Q: What does PET-OMat-S (machine-learned potential) give for Ta4CoSi in I422 (+1.6% uniaxial strain along [110])?
A: The strain energy is 2.989 meV per atom and the tension-positive uniaxial stress is 3.755 GPa.

Task: estimate the HSE06 result for Cd5SSeTe3 in No. 160 (-1.6% uniaxial strain along [0001]).
Answer: min. optical phonon freq. at Γ (imag. as negative) 22.25 cm-1

Q: What does r2SCAN give for Mg3Zr in Cmmm?
A: The DOS within ~0.2 eV of EF is 0.686 states/eV per atom, the avg. Fermi velocity vF is 4.476 10⁵ m/s, the orientationally averaged unscreened plasma frequency is 4.723 eV and the direction-averaged resistivity scaling figure of merit (ρ0λ) is 12.41 10⁻¹⁶ Ω m².

Q: What does r2SCAN give for MgCd2S2Se in Imm2?
A: The calculated smallest direct gap is 1.909 eV.

Task: estimate the LDA result for Cd2Zn2S3Se in No. 160.
Answer: ΘD (elastic) 261.7 K

Task: estimate the HSE06 result for BaLaTe2 in R-3m (-1% biaxial strain in the (0001) plane).
Answer: min. optical phonon freq. at Γ (imag. as negative) 83.43 cm-1

Task: estimate the TPSSh result for HgZn3Se2Te2 in No. 156 (+3% uniaxial strain along [11-20]).
Answer: calculated smallest direct gap 0.397 eV

Q: What does PBEsol give for K3H3BrCl2I3 in P1?
A: The mean high-frequency relative permittivity is 2.668 and the direction-averaged n(0) is 1.633.